First-principles data

Calculations on a Zn atom (with a share of the trapped electrons; neighbours O at 1.90, 2.03 and 2.09 Å; nearest metal Zn at 2.43 Å; 2.95 Å from the defect) at interstitial H (charge -1; as a hydroxyl; nearest metals Zn at 2.5 Å, Zn at 2.5 Å, In at 2.7 Å, In at 2.9 Å and Zn at 3.0 Å) in indium zinc oxide (amorphous, 1 In per 2 Zn) with HSE06 ΔSCF on r2SCAN geometries (remark: not checked against measurements; a learned potential made the glass; it may ionize in a larger cell; metals trap two of the electrons, and in HSE06 such forms are almost never as stable as charge +1; includes a lasting rearrangement of the glass; without the cell's charged background, about 0.2 eV higher per unit of positive charge) yield a Zn 2p core-level binding energy shift relative to the Zn average in the defect-free film of -0.06 eV.
Calculations on a surface Si atom (bonded to 3 Si, and to C of the adsorbate; 1.4 Å below the adsorbate-free surface's top heavy atom) beside reacted AlEt3 (split into C4H10AlF (with F from the slab, on F) and C2H5 (on Si)) on Si(100)-(2×1), with one F on each dimer atom (coverage 0.85 per nm²) with r2SCAN+rVV10 (remark: other products may be lower) yield a shortest Si–Si bond of 2.35 Å, a length of the longest silicon–silicon bond of 2.41 Å and a silicon–carbon bond distance to the adsorbate of 1.89 Å.
Calculations on the reaction Pt(CH3)2(cod)(g) + 25/4 O2(g) → Pt(s) + 10 CO(g) + 13/2 H2(g) + 5/2 H2O(g) (cod: 1,5-cyclooctadiene) with ωB97M-V with measured sublimation enthalpies (remark: this method missed its lab check) yield a ΔH_298K for the reaction of -18.58 eV.
With r2SCAN, we obtain for solute Mg atoms in MoP (molybdenum phosphide) (space group P-6m2, #187) (chemical potentials bounded by the elemental phases or spontaneous vacancy formation, competing compounds not considered) (remark: this method missed its lab check; this route is in doubt) a Mo-rich equilibrium activation enthalpy of diffusion via V_Mo, with its most stable site as the zero of energy of 6.03 eV and an activation energy for Mo-vacancy-mediated diffusion at equilibrium under P-rich conditions, referenced to the most stable site of 4.62 eV.
Calculations on a Ga atom (bonded to 4 O; 3.74 Å from the defect) at interstitial H (charge -1; as H on metal; nearest metals Ga at 1.5 Å, Ga at 2.4 Å, Ga at 3.1 Å, Ga at 3.2 Å and Ga at 3.3 Å) in amorphous Ga2O3 with LAK on r2SCAN geometries (remark: such values missed their lab check; a learned potential made the glass; usually not the lowest form at this charge) yield a ⁷¹Ga NMR quadrupolar coupling parameter C_Q of 21.2 MHz.
Calculations on the reaction 1/2 I2(g) → I(surface) on rearranged form of bare C54-TiSi2(001), after adsorbing 3.8 I per nm² (1.57 nm² cell) with r2SCAN+rVV10 (remark: not checked against measurements; a rebuilt layer, which a real surface needn't reach; r2SCAN+rVV10's magnetism here may be an artefact) yield a mean energy change of the reaction on going from zero to this coverage of -2.05 eV and a mean ΔE<sub>rxn</sub> from 0.6 nm⁻² up to this coverage of -2.04 eV.
With r2SCAN, we obtain for an O atom (bonded to 1 In, 1 Ga and 1 Zn; 3.04 Å from the defect) at an O vacancy with one H 4.2 Å away (charge -1; as H on metal; the missing O was bonded to 2 In, 1 Ga and 1 Zn; the metals nearest to the vacant site are In at 1.6 Å, In at 2.0 Å, Zn at 2.2 Å, Ga at 3.3 Å and Ga at 3.4 Å) in amorphous InGaZnO4 (remark: such values missed their lab check; a learned potential made the glass; metals trap two of the electrons, and in HSE06 such forms are almost never as stable as charge +1) a ¹⁷O quadrupolar coupling constant C_Q of 4.12 MHz and an asymmetry parameter η of the electric field gradient tensor of 0.79.
Calculations on an O atom (bonded to 4 Zn; 2.89 Å from the defect) at an O vacancy holding one H (charge +1; as H on metal; the missing O was bonded to 1 In, 1 Ga and 2 Zn; nearest metals Zn at 1.9 Å, Zn at 2.0 Å, Ga at 2.4 Å, In at 2.4 Å and Zn at 2.9 Å) in amorphous In-Ga-Zn-O (In:Ga:Zn = 1:3:6) with r2SCAN (remark: such values missed their lab check; a learned potential made the glass) yield a ¹⁷O quadrupolar coupling constant C_Q of 1.80 MHz and an asymmetry parameter η of the electric field gradient tensor of 0.25.
With r2SCAN, we obtain for Pt on O's site in IrO2 (space group P42/mnm) (rich limits set by the pure elements or spontaneous vacancies, ignoring other compounds) (remark: not checked against measurements) a heat of solution of bulk platinum at the Ir-rich limit of 5.38 eV and a heat of solution of bulk platinum at the O-rich limit of 6.81 eV.
Calculations on a surface Co atom (bonded to H and 9 Co, and to C of the adsorbate; level with the adsorbate-free surface's top heavy atom; one of 2 alike) beside intact adsorbed (benzene)(1,3-cyclohexadiene)ruthenium on clean (0001) surface of cobalt (surface concentration Γ = 1.19 nm⁻²) with r2SCAN ΔSCF on r2SCAN+rVV10 geometries (remark: its lab check passed, but had no case like this; partly dissociated, with a bond stretched by over 18%; about the mean of a spin-split line) yield a binding energy offset of the cobalt 2p3/2 photoemission peak from the substrate's own peak of -0.07 eV, a Co 2p3/2 CLS in the initial-state approximation, relative to the substrate peak of -0.15 eV and a Co 2p3/2 final-state shift vs. the substrate line of 0.08 eV.
Calculations on the band of the skeletal bend at CH bonded to two C and Hf (mixed with the bend of CH bonded to two C and Hf; skeletal bend at Hf bonded to 10 C, Cl and O; the higher in wavenumber of 2 such; 4 modes per cell) at the reacting site before the step O-Hf(C5H5)2Cl* + H2O → O-Hf(C5H5)2(OH)* + HCl (earlier: HfCp2Cl2 binds at O-H and loses Cl as HCl) on OH-terminated α-cristobalite SiO<sub>2</sub>(101) with 4.9 single Si-OH groups per nm² (1.6 nm² supercell) with rev-vdW-DF2 (remark: such values missed their lab check in r2SCAN+rVV10) yield an intensity-weighted ⟨ν̃_harm⟩ of 834 1/cm.
With HSE06 ΔSCF on r2SCAN geometries, we obtain for Si on Y's site next to a vacancy of O in cubic Y2O3 (space group Ia-3) (charge -1, on the Y site with 6 O at 2.25 to 2.33 Å, atom: Y with 5 O at 2.14 to 2.38 Å, 2.4 Å from the defect) (remark: such values missed their lab check, which had only other elements) an Y 3d core-level shift relative to the same site in the perfect crystal of -0.48 eV and an Y 3d core-level binding energy shift relative to the average over Y sites in the perfect crystal of -0.51 eV.
With LC-ωPBE-D3(BJ)/SMD//B3LYP-D4, we obtain for the aqueous cleavage of the Ge-O bond of GeH3-OH by water (3 further explicit waters, in pure water, associative path) (remark: this method missed its lab check) a ΔG‡ at 25 °C (maximum rise in G from the reactants or any prior minimum) of 98.3 kJ/mol and a log10 k (Eyring, per bond, k in s⁻¹, 25 °C, pure water) of -4.4.
Calculations on an H atom (neighbours Zn at 1.71 Å (which has 3 O), Zn at 1.73 Å (3 O), Zn at 2.23 Å (3 O); nearest O at 2.60 and 2.81 Å) at an O vacancy holding one H (charge +1; as H on metal; the missing O was bonded to 4 Zn; nearest metals Zn at 1.9 Å, Zn at 2.0 Å, Zn at 2.1 Å, Zn at 2.1 Å and Zn at 3.5 Å) in indium zinc oxide (amorphous, 1 In per 5 Zn) with LAK on r2SCAN geometries (remark: such values missed their lab check, which had only other elements; a learned potential made the glass) yield a ²H quadrupolar coupling constant (C_Q) of 0.047 MHz and an asymmetry parameter η of the electric field gradient tensor of 0.52.
With DD-RSH-CAM, we obtain for Sc on Hf's site in HfZrO4 (space group P21) (an ordered alloy) a d<sub>min</sub>(Sc–O), q = +1 of 2.00 Å, a Sc displacement from the ideal lattice site, charge state +1 of 0.29 Å, a d<sub>min</sub>(Sc–O), q = -1 of 2.06 Å and a Sc displacement from the ideal lattice site, charge state -1 of 0.03 Å.
With r2SCAN, we obtain for the 14 O atoms (those within 4 Å of the defect) at an O vacancy (charge +2; the missing O was bonded to 1 In and 2 Ga; nearest metals Ga at 2.1 Å, In at 2.3 Å, Ga at 2.4 Å, Ga at 3.0 Å and In at 3.5 Å) in indium gallium oxide (amorphous, 1 In per 1 Ga) (remark: not checked against measurements; a learned potential made the glass; without the cell's charged background, about 0.2 eV higher per unit of positive charge) a mean initial-state O 1s core-level shift (CLS) in binding energy vs. the same atoms without the defect of 0.32 eV.
With harmonic transition-state theory on r2SCAN+rVV10//rev-vdW-DF2, we obtain for the reaction W(Cp)* + O* → W(cyclo[CCHCHCHCH])* + OH* on W(110) (remark: the same calculation in rev-vdW-DF2 missed its lab check on barriers; an adsorbate's ring lies on the surface, and has nearly left its metal) a log10 k<sub>b</sub> (s⁻¹ per site, unit coverages) at 300 °C of 8.0.
With HSE06, we obtain for a Cr<sub>Ga</sub> center in CuAu-I ordered In<sub>0.5</sub>Ga<sub>0.5</sub>As (overall spin moment 3 μB when the defect charge is 0, 4 μB when it is -1) (remark: such energies were too low in their lab check) a vertical emission energy for radiative electron capture at charge state 0 of 0.09 eV, a vertical absorption energy for exciting an electron from the defect at charge -1 to the conduction band of 0.39 eV, a vertical emission energy for radiative capture of a hole by the defect in charge state -1 of 0.24 eV and a vertical photoionisation energy for hole release from charge state 0 of 0.54 eV.
Calculations on the reaction Si-OH + CH3OH → Si-OCH3 + H2O of one molecule with one Si-OH bond in amorphous SiO<sub>2</sub> network averaging 1/6 OH group per Si atom (model stoichiometry Si<sub>36</sub>O<sub>75</sub>H<sub>6</sub>) (site-averaged over 3 representative bonds) with rev-vdW-DF2 on r2SCAN+rVV10 geometries (remark: barely checked against measurements; the glass is a bond-switching model; probably about 0.2 eV too low, to judge by coupled cluster on molecules; at some sites a higher saddle may lie on the way; at some sites it includes the molecule's move from another atom, where it may react more easily) yield a barrier height from the molecule's lowest-energy configuration adjacent to the bond of 1.39 eV.
Calculations on an N atom (bonded to 1 H at 1.01 Å and 2 Si at 1.70 Å; 3.1 Å from the defect's centre; 4.2 Å into the amorphous Si3N4 from the interface) at a Si dangling bond (backed by three N) with added Br (charge 0; 2.6 Å into the amorphous Si3N4 from the interface) in a stack of SiO<sub>2</sub>/Si<sub>3</sub>N<sub>4</sub> with HSE06 ΔSCF (remark: atoms' shifts narrowly missed their lab check; one small model of the interface) yield a ΔE<sub>B</sub>(N 1s) referenced to the average line position inside the a-Si<sub>3</sub>N<sub>4</sub> layer without the defect of 0.10 eV.
Calculations on Sc on Al's site next to a vacancy of N in wurtzite AlN (space group P63mc) (charge -1, spin 1, about Cs symmetry, nucleus: Al with 4 N at 1.86 to 1.93 Å, 3.05 Å from the atom with the most spin) with HSE06 (remark: the isotropic part lacks core polarization) yield a smallest-magnitude principal value of the ²⁷Al hyperfine tensor of -2.54 MHz, an intermediate-magnitude principal component of A(²⁷Al) of -6.39 MHz and a ²⁷Al principal hyperfine constant A<sub>ii</sub> (largest in magnitude) of -6.43 MHz.
With ωB97X-D3(BJ), we obtain for the TS for the homogeneous vapor-phase exchange of ligands that converts ZrF<sub>4</sub> and SiH<sub>2</sub>I<sub>2</sub> into ZrF<sub>3</sub>I and SiH<sub>2</sub>FI (singlet pathway) a magnitude of the imaginary wavenumber of 138 1/cm and a total Hirshfeld charge of the reactant 1 fragment of -0.08 e.
Calculations on polar orthorhombic HfO<sub>2</sub> (space group Pca2_1) with 6.25% of the cations replaced by Al and 6.25% by Ta (lattice-matched to the polar phase's (001) plane under -2% biaxial strain, own minimum-energy orientation, cation disorder from a single Hf<sub>28</sub>Al<sub>2</sub>Ta<sub>2</sub>O<sub>64</sub> SQS) with LDA (remark: not checked against measurements) yield a computed VBM–CBM gap (counting any defect levels) of 3.7 eV.
Calculations on a Zn atom (bonded to 4 O; 3.93 Å from the defect) at an O vacancy holding one H (charge -1; as H on metal; the missing O was bonded to 2 In and 2 Zn; nearest metals In at 1.6 Å, In at 2.0 Å, Zn at 2.1 Å, Zn at 3.2 Å and Zn at 3.5 Å) in amorphous In-Ga-Zn-O (In:Ga:Zn = 5:1:3) with LAK on r2SCAN geometries (remark: such values missed their lab check; a learned potential made the glass; metals trap two of the electrons, and in HSE06 such forms are almost never as stable as charge +1) yield a ⁶⁷Zn quadrupole coupling constant (C_Q) of 28.2 MHz.
With transition-state theory on r2SCAN+rVV10, we obtain for V/1T-HfS<sub>2</sub> monolayer (single adatom) (remark: this method missed its lab check on barriers; relaxed in another spin state, of nearly the same energy; may depend on the cell and k-mesh) a single-path hopping rate in the most favorable direction at 25 °C of 1.5 s⁻¹, a single-path hopping rate in the most favorable direction at 100 °C of 520 s⁻¹, a single-path hopping rate in the most favorable direction at 250 °C of 410000 s⁻¹ and a single-path hopping rate in the most favorable direction at 400 °C of 1.7e+07 s⁻¹.
Calculations on a Ga atom (bonded to 5 O; 3.92 Å from the defect) at an O vacancy (charge +2; the missing O was bonded to 1 In and 2 Zn; nearest metals Zn at 2.0 Å, In at 2.0 Å, Zn at 2.1 Å, Ga at 3.5 Å and In at 3.7 Å) in amorphous In-Ga-Zn-O (In:Ga:Zn = 1:2:1) with r2SCAN (remark: such values missed their lab check; a learned potential made the glass; includes a lasting rearrangement of the glass) yield a ⁷¹Ga NMR quadrupolar coupling parameter C_Q of -12.3 MHz and an asymmetry parameter η of the electric field gradient tensor of 0.56.
With r2SCAN, we obtain for diffusion of interstitial Sb in InP (indium phosphide) (path: the lowest for long-range travel, charge +1) (remark: a rival form or path lies close; this method missed its lab check) a pressure derivative of the migration barrier, dE_m/dP of -2.8 Å^3, a strain derivative of the migration barrier for biaxial strain in the (001) plane (tensile positive), minimum over orientations of -6 meV/%, a maximum ∂E<sub>m</sub>/∂ε<sub>biax</sub> over orientations, (001) plane, tensile strain positive of 20 meV/%, a minimum strain derivative of the migration barrier over orientations, uniaxial stress along [110] (tensile strain positive) of -65 meV/% and an upper limit over orientations of the slope of hopping barrier versus tensile strain, uniaxial loading along [110] of 59 meV/%.
With optB88-vdW//rev-vdW-DF2, we obtain for NH3 adsorbed on Ru(10-15) precovered with 1.2 dmpd per nm² (1.69 nm² cell, dmpd: 2,4-dimethylpentadienyl) (remark: the same calculation in rev-vdW-DF2 missed its lab check on clean surfaces; the clean surface's cell may differ in width) a change in adsorption energy relative to the clean surface (positive = weaker binding) of 0.13 eV.
Calculations on a Cl atom (no bond to the surface; accepting 3 H bonds from O) of reacted SiCl4 (split into Cl3Si (on O) and Cl (with no bond to the surface)) on amorphous Ta<sub>2</sub>O<sub>5</sub> with 4.7 OH groups/nm² (surface concentration Γ = 0.79 nm⁻²) with r2SCAN+rVV10 (remark: one small patch, and a learned potential made the glass; the surface is metastable, as it has a lower form; other products may be lower) yield a shortest accepted hydrogen-bond distance r(H···A) with O as donor of 1.87 Å and a vertical offset Δz from the highest non-H atom of the pre-adsorption surface of 0.1 Å.
With PBE0-D3(BJ)//ωB97X-D3(BJ), we obtain for the post-reaction complex of the ligand exchange ScBr<sub>3</sub> + TiCl<sub>4</sub> → ScBr<sub>2</sub>Cl + TiBrCl<sub>3</sub> in the gas phase (S = 0) (remark: not checked against measurements) a relative enthalpy ΔH at 298 K (isolated reactants taken as zero) of -80.2 kJ/mol.
With RPBE on r2SCAN geometries, we obtain for In on Ni's site in amorphous Ni50Ta50 (mean over sites) (remark: not checked against measurements; a learned potential made the glass; some hops end in hardly any well; only 1 site gave a value; sites were chosen for an easy hop of the host's atom) a vacancy-mediated migration barrier into an adjacent Ni vacancy of 2.66 eV.
Calculations on a K<sub>Ta</sub> center in anosovite-type tantalum(V) nitride (8f position, CN = 6 (N), average neighbour distance 2.09 Å) with DD-RSH-CAM (remark: a charge may not be stable) yield a ZPL of the conduction-band-to-defect transition (initial charge state +3) of 1.89 eV, a lattice reorganization energy λ (e⁻ capture, initial q = +3) of 0.74 eV, a ⟨ħω⟩ (e⁻ capture, initial q = +3) of 63 meV, a lower bound on the Huang–Rhys factor S for electron capture in charge state +3 of 11.7, a configuration-coordinate crossing-point barrier for electron capture by the +3 charge state of 0.44 eV and a PL peak position for radiative electron capture by the +3 charge state of 1.14 eV.